Computed values

Crystal, Space group, Functional, Remark, Result
Y-Ag-Al compound Y3Ag2Al4, C2/m, r2SCAN meta-GGA, -, unscreened Drude plasma frequency ħω_p 3.38 eV; minimum unscreened ħω_p over polarizations 2.89 eV; position of the lowest plasmon resonance 12.96 eV; plasmonic quality factor −ε1/ε2 at 633 nm 0.26; solar-weighted absorptance of an optically thick sample 44 %; visible light transmittance of a 10 nm film 36 %
Zr-Nb-Pd compound Zr2NbPd9, P4/mmm, r2SCAN meta-GGA, -, magnetic moment per atom 0.1 μB/atom
copper cobalt chloride Cu2CoCl4, I-42m, r2SCAN+U, -, electron DOS mass mde 10 m0; NC (300 K) 8.4e+20 cm^-3; spacing of the two lowest conduction bands in the spin channel of the CBM 0.01 eV; hole mass 9.1 m0; density-of-states mass md* for holes 14 m0; valence-band effective DOS at 300 K 1.4e+21 cm^-3
Ni-Pd-Pt compound Ni2Pd5Pt2, C2/m, HSE06 hybrid DFT, -, calculated band gap 0.0 eV
K1 Np1 O8 S2, P-1, r2SCAN meta-GGA, -, magnetisation μ0M 0.29 T
strontium calcium tin nitride SrCa2SnN, P4/mmm, r2SCAN+rVV10, -, Sr 4d contribution to N(EF) in states per eV per Sr atom 0.55; Ca 3d contribution to N(EF) in states per eV per Ca atom 0.25; Sn 5s contribution to N(EF) in states per eV per Sn atom 0.008; Sn 5p contribution to N(EF) in states per eV per Sn atom 1.52; N 2p contribution to N(EF) in states per eV per N atom 0.35
C5H6N4O, P2_1, r2SCAN+rVV10 shifted to the HSE06 gap, -, refractive index extrapolated to infinite wavelength 1.89; high-frequency dielectric constant ε∞ 3.57; index of refraction at 589 nm 1.99; birefringence in the long-wavelength limit 0.393; birefringence (λ = 589 nm) 0.479; Abbe coefficient 9.1
AgAuS, P21/m, r2SCAN+rVV10, -, average electron effective mass 0.14 m0
Pt3Sb2, Ibam, r2SCAN meta-GGA, "metallic, and in good metals electrons carry most of the heat", Pugh ratio (K/G) 5.88; longitudinal sound velocity 3.59 km/s; S-wave velocity VS 1.34 km/s; mean sound speed 1.52 km/s; θ_Debye 168 K; theoretical minimum κL 0.48 W/mK
Hf2Se3S3, Pm, r2SCAN+rVV10, -, single-crystal elastic constant C44 18.0 GPa; single-crystal elastic constant C55 7.9 GPa; single-crystal elastic constant C66 35.3 GPa; single-crystal elastic constant C15 0.1 GPa; single-crystal elastic constant C25 1.2 GPa; single-crystal elastic constant C35 2.4 GPa
La-Ga compound La5Ga2, Ibam, r2SCAN meta-GGA, -, interband contribution to ε2 at 3 eV 11; interband contribution to ε2 at 5 eV 5.2
Y-Mg-Zn-Al compound Y4MgZn2Al, R-3m, r2SCAN meta-GGA, -, electric field gradient Vzz at Mg -0.26 ×10²¹ V/m²; EFG asymmetry parameter η at the Mg site 0.00; unsigned quadrupole coupling constant (QCC) of Mg 1.26 MHz; highest Mg NQR frequency 0.378 MHz; electric field gradient Vzz at Zn 0.66 ×10²¹ V/m²; EFG asymmetry parameter η at the Zn site 0.00
rubidium thallium thorium bromide RbTlThBr6, P-31c, r2SCAN+rVV10, -, electron mass m* in the basal (ab) plane 25 m0; effective mass of electrons along the crystallographic c axis 9.5 m0
lithium silver neptunium bromide LiAgNpBr6, P-31c, r2SCAN+U, -, magnitude of ms(Np) with SOC 2.85 Bohr magnetons; total spin magnetization with SOC 2.88 μB per formula unit
FrTl(SeO4)2, R-3, r2SCAN shifted to the HSE06 gap, -, lowest photon energy with direct absorption coefficient α_dir ≥ 1 μm⁻¹ 4.36 eV; calculated optical absorption onset relative to Eg 0.53 eV; lowest photon energy with direct absorption coefficient α_dir ≥ 10 μm⁻¹ 4.89 eV; absorption coefficient at 589 nm from direct transitions 0.00 per μm; theoretical maximum power conversion efficiency of a 0.5 μm thick solar cell from direct absorption 0.0 %
Pb4CmF11, R3m, r2SCAN meta-GGA, -, Cm 5f electron count per atom (filled states) 7.1; occupied Cm 5f band center relative to the VBM -0.47 eV; fluorine 2p occupation number per atom 5.6; VBM-referenced center of mass of the occupied F 2p partial DOS -2.86 eV